| Crystal | Symmetry | System | Functional | Remark | Result |
|---|---|---|---|---|---|
| alpha-cristobalite SiO2 (101) surface carrying 4.9 × 10¹⁴ single silanols/cm² | - | band of the O-H stretch of OH bonded to Hf and Si (one mode per cell) at the reacting site after the step Hf-O-H* + GaMe3 → Hf-O-GaMe2* + CH4 (earlier: HfCl4 binds at O-H and loses Cl as HCl, then H2O replaces the grafted group's Cl with OH, releasing HCl (three times)), 1.6 nm² per periodic cell | rev-vdW-DF2 | the product may have lower forms | mean length of the stretching bonds 0.982 Å |
| the aqueous cleavage of the Si-Si bond of SiH(SiH3)2-SiH3 (a cluster model of silicon) by HF | - | no further explicit waters, etchant at 1 mol/L, direct path with no adduct | LC-ωPBE-D3(BJ)/SMD//B3LYP-D4 | this method missed its lab check | Gibbs energy barrier at 25 °C (largest rise from the reactants or any minimum reached first) 192.4 kJ/mol; log10 of the Eyring rate per bond in s⁻¹ (25 °C, 1 mol/L of etchant) -20.9 |
| gaseous As(OEt) | - | name: ethoxoarsenic | G0W0@ωB97X-D3(BJ)//ωB97X-D3(BJ) | not checked against measurements | binding energy of occupied level 1 (counted from the highest, with levels of like energy grouped) 8.3 eV; binding energy of occupied level 2 (counted from the highest, with levels of like energy grouped) 8.8 eV; binding energy of occupied level 3 (counted from the highest, with levels of like energy grouped) 11.0 eV; binding energy of occupied level 4 (counted from the highest, with levels of like energy grouped) 11.3 eV; binding energy of occupied level 5 (counted from the highest, with levels of like energy grouped) 11.7 eV; binding energy of occupied level 6 (counted from the highest, with levels of like energy grouped) 11.7 eV |
| InGaZnO4 quenched into the amorphous state at 270 K ps⁻¹ | - | O atom (of a hydroxyl; neighbours Zn at 1.94 Å (which has 4 O), Zn at 2.03 Å (4 O), In at 2.49 Å (4 O); H at 0.979 Å; 0.98 Å from the defect) at interstitial H (charge -1; as a hydroxyl; nearest metals Zn at 2.3 Å, Zn at 2.4 Å, In at 3.0 Å, Ga at 3.0 Å and In at 3.0 Å) | r²SCAN | not checked against measurements; a learned potential made the glass; metals trap two of the electrons, and in HSE06 such forms are almost never as stable as charge +1; without the cell's charged background, about 0.2 eV higher per unit of positive charge; with the core hole its sign may differ | initial-state O 1s binding-energy shift (relative to its element's mean in the defect-free film) 0.87 eV; initial-state O 1s binding-energy shift (relative to the same atom without the defect) 0.74 eV |
| reaction Rh(CH2CHCH2)2* + O* → Rh(CH2CHCH2)(CH2CHCH)* + OH* on the Rh(100) surface | - | - | harmonic transition-state theory on optB88-vdW//rev-vdW-DF2 | the same calculation in rev-vdW-DF2 missed its lab check on barriers | log10 of the forward rate constant in s⁻¹ (200 °C, per site at unit coverages) 3.5; log10 of the forward rate constant in s⁻¹ (300 °C, per site at unit coverages) 5.1; log10 of the forward rate constant in s⁻¹ (400 °C, per site at unit coverages) 6.2; log10 of the backward rate constant in s⁻¹ (300 °C, per site at unit coverages) 2.8 |
| cubic SrO (strontium oxide) | Fm-3m | brittle cleavage parallel to the (110) crystallographic plane, cleavage across an interplanar gap of 1.82 Å, exposing Sr and O atoms on each side | r²SCAN | - | traction (at a rigid opening of 1.05 Å) 15.0 GPa; traction (at a rigid opening of 1.4 Å) 11.8 GPa; traction (at a rigid opening of 1.9 Å) 7.50 GPa; traction (at a rigid opening of 2.6 Å) 3.56 GPa; traction (at a rigid opening of 3.6 Å) 1.13 GPa |
| beta-gallium oxide | - | Fe-Ca pair (Fe_Ga–Ca_Ga), charge +1, spin 3/2, on the Ga site with 6 O at a mean 2.00 Å and the Ga site with 6 O at a mean 2.00 Å, about C1 symmetry, nucleus: O with 1 Fe at 1.87 Å and 2 Ga at 1.89 to 1.93 Å, 1.87 Å from the atom with the most spin | HSE06 | the ground state is unsure | net p spin on the atom (in its PAW sphere) 0.021 electrons |
| otherwise H-terminated Si(111) | - | band of the wag of SiH2 bonded to two Si (one mode per cell) at the reacting site after the step Si2H6(g) → Si2H5* + H* (at two neighbouring top atoms (bare Si and bare Si)), 1.2 nm² per periodic cell | r2SCAN+rVV10 | the product may have lower forms | harmonic wavenumber 706 cm-1; harmonic wavenumber with D in place of H 547 cm-1 |